vdW-DF-cx run on AgAuCl2 [Pccm] finished: decomposition energy ΔEd (compound minus competing phases) = 37 meV per atom
r2SCAN+D4 run on NbS2BrCl [Cm] finished: cell volume per atom = 22.5 A^3/atom
r2SCAN run on BIr3Th [Pm-3m] finished: density = 17.20 g/cc, decomposition energy ΔEd (compound minus competing phases) = 92 meV per atom, cohesive energy of the solid = 7.39 eV/atom, D(EF) = 0.06 per eV per atom
r2SCAN with spin-orbit coupling run on Na4PbSb2 [R-3m] finished: E_inv (r2SCAN, negative for inverted bands) = 0.52 eV
r2SCAN+rVV10 run on KCuHfS3 [Cmcm] finished: E_form = -1.49 eV/atom
r2SCAN run on GeIr3Mg2 [P4/mmm] finished: magnetic moment = 0.00 Bohr magnetons per atom
HSE06 run on kyawthuite (BiO4Sb) [C2/c] finished: magnetic moment = 0.00 Bohr magnetons per atom
r2SCAN run on NaZnP [P63/mmc] finished: magnetic moment = 0.00 Bohr magnetons per atom
r2SCAN+rVV10 run on Be2La [P6/mmm] finished: E_form = 0.23 eV/atom
r2SCAN+rVV10 run on Br6Cs2GePb [P2_1/m] finished: orientation-averaged dn/dp = 83.69 10⁻³ per GPa, largest stress-optical coefficient = 17.49 per TPa, max. AOFM for longitudinal acoustic waves = 203.6 10⁻¹⁵ s³/kg, maximum n⁷p²/(ρv) for Brillouin scattering = 1228.5 10⁻⁹ m² s/kg
PBEsol run on InIr2Sc [Fm-3m] finished: cell volume per atom = 16.2 A^3/atom
anisotropic Eliashberg theory in r2SCAN run on rock salt PZr finished: anisotropic Eliashberg Tc (r2SCAN) = 6.6 K
r2SCAN+rVV10, averaged at 300 K run on As4Ba2Cd3Mn [P2_1/m] finished: ⟨mh*⟩ = 0.50 m0
a learned potential, on a structure that the potential relaxed and DFT didn't run on KTi2CS2 [P-3m1] finished: mean atomic volume of the structure optimised with a machine-learned potential and not with DFT = 15.76 A^3/atom, MLIP formation energy (MLIP-relaxed structure, no DFT relaxation) = -1.255 eV/atom, ΔE_MLIP vs. competing phases (MLIP-relaxed, not DFT-relaxed) = 130 meV per atom
HSE06 run on hexagonal LiSbZn finished: calculated bandgap energy = 1.04 eV
HSE06 run on S2Sb [C2/m] finished: calculated direct band gap = 2.04 eV